{"formula": "Ni_i (intralayer) in free-standing monolayer 1T-SnS2", "xc": "dielectric-dependent range-separated hybrid r²SCAN", "remark": "the same atoms are lower as another defect; a charge between them is left out, and may be lower; such values missed their lab check", "trap level E_t − E_v (2+/0) [eV]": 1.53, "trap depth E_c − E_t (2+/0) [eV]": 2.05}
{"formula": "ordered Hf0.5Zr0.5O2", "sg": "No. 7", "case": "H-Y pair (H_{i}–Y_{Zr}), polar orthorhombic phase, Hf and Zr in alternate (001) planes, charge -1, spin 1/2, about C1 symmetry, nucleus: Zr with 7 O at 2.11 to 2.28 Å and 1 H at 2.50 Å, with the most spin", "xc": "r²SCAN on HSE06 geometries", "remark": "not checked against measurements; this charge is never the stable one", "quadrupolar coupling constant of ⁹¹Zr [MHz]": 26.9}
{"formula": "rhombohedral MoS2", "case": "Sr dopant on a Mo site (Sr_{Mo}), chemical potentials referenced to the elemental phases", "xc": "r²SCAN+rVV10 with HSE06 band edges", "remark": "not checked against measurements", "formation energy (E_F = E_g/2) [eV]": 3.96, "most stable charge state with the Fermi level at midgap [e]": -1}
{"formula": "amorphous Ga-Zn oxide (Ga:Zn = 1:1)", "case": "O atom (bonded to 1 Ga and 2 Zn; 3.15 Å from the defect) at an O vacancy (charge 0; the missing O was bonded to 3 Ga; nearest metals Ga at 1.6 Å, Ga at 1.7 Å, Ga at 2.4 Å, Zn at 3.0 Å and Zn at 3.4 Å)", "xc": "DFT (r2SCAN)", "remark": "such values missed their lab check; a learned potential made the glass", "¹⁷O QCC (C_Q) [MHz]": 4.89, "asymmetry η_Q of the quadrupole coupling tensor": 0.43}
{"formula": "bare m-WO3(001) surface", "case": "ordered monolayer of the thiol C7H8S (R-SH → RS* + H*, R = benzyl, H* on a surface anion), 1.84 molecules/nm², 1 per cell", "xc": "BEEF-vdW on rev-vdW-DF2 geometries", "remark": "this kind of calculation missed its lab check; such changes were mostly too negative; protons moved, so the layer isn't quite the equation's product", "work function change upon coating (vacuum level shift, no band bending) [eV]": -1.25}
{"formula": "one S atom on free-standing monolayer 1H-MoS2 with two S vacancies, one in each face and as close as they can be", "xc": "r²SCAN+rVV10", "remark": "bonds of the sheet break open; only between two bound sites, not for getting free; assumes that the spin changes freely; leaving the opening costs more; changing places with one of the sheet's atoms may be far easier", "zero-point vibrational correction to the crossing barrier from the adsorbed minimum [eV]": 0.00}
{"formula": "beta-Ga2O3", "sg": "C2/m", "case": "P on O's site, on the O site with 4 Ga neighbours at a mean 2.01 Å, and after taking an electron on the O site with 3 Ga neighbours at a mean 1.87 Å, net spin 0 μB at charge +7 and 1 μB at charge +6", "xc": "DD-r²SCAN", "remark": "it has rearranged away from the named sites; the same atoms are lower as another defect; one charge is never the lowest (negative U); an unsure charge correction", "configuration coordinate displacement ΔQ for the +7/+6 transition [amu^½ Å]": 13.31, "maximum atomic displacement between charge states +7 and +6 [Å]": 1.76}
{"formula": "vitreous La2Si2O7", "case": "reaction Si-O + H2S → Si-SH + H-O of one molecule with one Si-O bond, representative scissile bond of 1.66 Å, attacked Si center 4-fold coordinated by O, departing O 2-fold by Si with a bond angle of 118°", "xc": "r²SCAN+rVV10", "remark": "this method missed its lab check on reaction energies; a learned potential made the glass; other bonds change too; the search is unsure in glasses with a metal", "Gibbs free energy of reaction at 25 °C with each gas at 1 bar [eV]": 2.36, "Gibbs free energy of reaction at 400 °C with each gas at 1 bar [eV]": 3.00, "Gibbs free energy of reaction at 900 °C with each gas at 1 bar [eV]": 3.82}
{"formula": "amorphous InGaZnO4", "case": "O atom (bonded to 2 Ga and 1 Zn; 3.30 Å from the defect) at an O vacancy with one H 4.2 Å away (charge -1; as H on metal; the missing O was bonded to 2 In, 1 Ga and 1 Zn; the metals nearest to the vacant site are In at 1.6 Å, In at 2.0 Å, Zn at 2.2 Å, Ga at 3.3 Å and Ga at 3.4 Å)", "xc": "HSE06 on r²SCAN geometries", "remark": "such values missed their lab check; a learned potential made the glass; metals trap two of the electrons, and in HSE06 such forms are almost never as stable as charge +1", "¹⁷O QCC (C_Q) [MHz]": 5.69}
{"formula": "protonolysis channel of the gas-phase Al(CH3)2Cl + CH3C(O)OH reaction leading to Al(CH3C(O)O)(CH3)Cl + CH4", "xc": "transition-state theory with Eckart tunneling on CCSD(T)//ωB97X-D3(BJ)", "remark": "the same calculation in ωB97M-V missed its lab check on rates; in ωB97M-V at 300 °C it's limited by collisions, so only an upper bound; overstated, as the saddle lies below the reactants", "decadic logarithm of the reaction rate constant in cm³ per molecule per second at 100 °C in the high-pressure limit": -9.4, "decadic logarithm of the reaction rate constant in cm³ per molecule per second at 200 °C in the high-pressure limit": -9.4, "decadic logarithm of the reaction rate constant in cm³ per molecule per second at 300 °C in the high-pressure limit": -9.4, "decadic logarithm of the reaction rate constant in cm³ per molecule per second at 400 °C in the high-pressure limit": -9.8}
{"formula": "clean GaN(10-10)", "case": "etch step (*N)2(*NH)GaBr → the surface without it + GaBr(g) (GaBr leaving; once the site has reacted with 1 HBr), lateral cell size: 0.99 nm²", "xc": "r²SCAN+rVV10", "remark": "it's only for a move to another site; the saddle covers only part of the step; the saddle may be that of another motion", "Ga-N distance at the transition state (a bond that the reaction breaks, shortest of 3) [Å]": 2.39, "Ga-N distance at the transition state (a bond that the reaction breaks, longest of 3) [Å]": 5.41}
{"formula": "Mo(110) (clean)", "case": "band of the antisymmetric Mo-C stretch of C bonded to three Mo, O and W (the 2nd highest in wavenumber of 3 such; one mode per cell) at the reacting site after the step W(CO)6 → W(CO)5* + CO*, slab model with a cell area of 1.1 nm²", "xc": "rev-vdW-DF2", "remark": "such values missed their lab check in r2SCAN+rVV10; the product may have lower forms", "harm. freq. [cm⁻¹]": 372}
{"formula": "amorphous In-Ga oxide (In:Ga = 3:1)", "case": "In atom (neighbours O at 2.09, 2.14, 2.14, 2.18, 2.19 and 2.47 Å; nearest metal In at 3.24 Å; 4.74 Å from the defect) at an O vacancy with one H 3.4 Å away (charge 0; as H on metal; the missing O was bonded to 2 In and 1 Ga; the metals nearest to the vacant site are In at 2.0 Å, In at 2.1 Å, In at 3.4 Å, In at 3.5 Å and In at 3.7 Å)", "xc": "DFT (r2SCAN)", "remark": "not checked against measurements; a learned potential made the glass; this method's Ga and In couplings were 30 to 70% too small in two measured radicals; the isotropic part lacks core polarization; this form is never the stable one in HSE06", "A_iso(¹¹⁵In) [MHz]": 60.5, "¹¹⁵In hyperfine interaction along the principal axis of weakest coupling [MHz]": 57.3, "principal hyperfine parameter A_ii of ¹¹⁵In (second largest in magnitude) [MHz]": 58.1, "principal hyperfine parameter A_ii of ¹¹⁵In (largest in magnitude) [MHz]": 66.1}
{"formula": "substrate-free Hf0.5Zr0.5O2 film 6 cation layers thick, cut parallel to the (-111) plane of the monoclinic P21/c crystal", "case": "Hf/Zr alternating plane by plane, clean surfaces, 1 substitutional Ba at Hf sites with 1 O vacancy in a 44 Å² lateral cell, dopants in the surface cation layer", "xc": "r²SCAN+rVV10", "remark": "not checked against measurements", "mean Δ bond vector, doped vs undoped, in cation layer 1 from the dopant-side face [Å]": 0.55, "mean Δ bond vector, doped vs undoped, in cation layer 2 from the dopant-side face [Å]": 0.08, "mean Δ bond vector, doped vs undoped, in cation layer 3 from the dopant-side face [Å]": 0.02, "mean Δ bond vector, doped vs undoped, in cation layer 4 from the dopant-side face [Å]": 0.01, "mean Δ bond vector, doped vs undoped, in cation layer 5 from the dopant-side face [Å]": 0.00, "mean Δ bond vector, doped vs undoped, in cation layer 6 from the dopant-side face [Å]": 0.00}
{"formula": "H-covered GaN(000-1)", "case": "neutral Zn atom on Ga's site, H on three top atoms in four, 1.05 nm² cell", "xc": "r²SCAN+rVV10", "remark": "the polar slab has an unscreened field", "Bader charge of Zn in the first subsurface layer [e]": 1.15, "Zn Bader charge (4th atomic layer) [e]": 1.13, "Bader charge of Zn in the fifth subsurface layer [e]": 1.14}
{"formula": "Si–O bond cleavage in SiH(GeH3)2-OH (a cluster model of SiGe) by HF in aqueous solution", "case": "with 3 extra explicit water molecules and 1 M etchant, via an associative route", "xc": "LC-ωPBE-D3(BJ)/SMD//B3LYP-D4", "remark": "this method missed its lab check", "ΔG(separated reactants → reactant complex) at 25 °C [kJ mol⁻¹]": 16.0, "ΔG_TS1 vs. isolated reactants (Si–F bond making plus 2 H transfers, T = 25 °C) [kJ mol⁻¹]": 55.0, "G(adduct intermediate) − G(separated reactants) at 25 °C [kJ mol⁻¹]": 60.3, "Gibbs free energy of TS2 (Si–O bond cleavage with 2 H transfers) relative to the separated reactants at 25 °C [kJ mol⁻¹]": 57.6, "ΔG_PC relative to isolated reactants (T = 25 °C) [kJ mol⁻¹]": 14.1}